First-principles data

Compound & Space group & Method & Result \\
\hline
La3Rh2CuIn3 & P-62m & r2SCAN & occupation n_5d per La atom 2.2; centre of gravity of the occupied La 5d states with respect to the Fermi energy -2.22 eV; occupation n_4f per La atom 0.2; centre of gravity of the occupied La 4f states with respect to the Fermi energy -1.52 eV; occupation n_4d per Rh atom 8.4; centre of gravity of the occupied Rh 4d states with respect to the Fermi energy -2.11 eV \\
RbNaAgSb & P21/m & r²SCAN+rVV10 & occupation n_5p per Sb atom 4.5; mean energy of the filled antimony 5p states measured from the valence band edge -1.26 eV \\
Fe3OF5 & Pm & r²SCAN+U & occupation n_3d per Fe atom 6.0; mean energy of the filled iron 3d states measured from the valence band edge -4.78 eV; occupation n_2p per O atom 5.2; mean energy of the filled oxygen 2p states measured from the valence band edge -3.97 eV; occupation n_2p per F atom 5.7; mean energy of the filled fluorine 2p states measured from the valence band edge -5.96 eV \\
MgAg2Zn4 & Cm & r2SCAN & occupation n_4d per Ag atom 9.9; centre of gravity of the occupied Ag 4d states with respect to the Fermi energy -5.55 eV; occupation n_3d per Zn atom 10; centre of gravity of the occupied Zn 3d states with respect to the Fermi energy -7.80 eV \\